Computed values

When Li2O8IBr (I-4m2, no. 119) is calculated with TPSS (remark: doubtful), the orientationally averaged effective hole mass (harmonic average) is 3.925 m0.

When MoWTe4 (P-6m2) is calculated with rev-vdW-DF2 (remark: doubtful), the orientationally averaged effective hole mass (harmonic average) is 1.441 m0.